DFT results

Li3Ba2TaN4 in C2/c, (0 0 1)-oriented surface, film thickness 9.6 Å | BEEF-vdW | electron affinity: 1.73 eV
V2RhPd2 in I4/mmm, (1 0 1)-oriented surface, film thickness 8.0 Å | DFT-PBEsol | work function: 4.48 eV